First-principles data

DFT (r2SCAN) gives the (100) face of FeRuIrGe (P4/nmm) a surface energy of 1.62 J/m². DFT (r2SCAN) predicts that the (100) face of TlAgMgHgS₄ (I4̄) has a surface energy of 0.47 J/m². DFT (r2SCAN) gives the (110) face of Mg₈Cd₈Sn₁₆P₃₁N (P1) a surface energy of 0.75 J/m². DFT (r2SCAN) predicts that the (102) face of MnSi₂ (I4/mmm) has a surface energy of 1.74 J/m². DFT (r2SCAN) predicts that the (011̄) face of Li₂CaMgAl₂N₄ (P1̄) has a surface energy of 1.39 J/m². DFT (r2SCAN) gives the (310) face of NbO₂ (Pna2₁) a surface energy of 1.33 J/m². DFT (r2SCAN) predicts that the (010) face of CoAl₃O₆ (Pc) (NM calculation) has a surface energy of 3.58 J/m². DFT (r2SCAN) predicts that the (111) face of ScPt₇ (Fm3̄m) has a surface energy of 1.65 J/m². DFT (r2SCAN) predicts that the (0001) face of Na₂Sn(PO₄)₂ (P3̄) has a surface energy of 0.36 J/m². DFT (r2SCAN) predicts that the (111) face of Cd₁₅Be₄InS₂₀ (P1) has a surface energy of 0.52 J/m². DFT (r2SCAN) predicts that the (100) face of Na₄Cu₆Mg₂As₄SeS₁₂ (I4̄2m) has a surface energy of 0.33 J/m². DFT (r2SCAN) predicts that the (110) face of ZrMnNi₄ (F4̄3m) has a surface energy of 2.33 J/m².